Calculated properties

BeMgPH (P3m1, trigonal) / PET-OMAD-S (machine-learned potential) / shear modulus (Hill average): 48.42 GPa / Young's modulus (Hill average): 117.4 GPa / elastic constant C11: 185.6 GPa / elastic constant C12: 38.60 GPa / elastic constant C13: 14.06 GPa / elastic constant C33: 125.5 GPa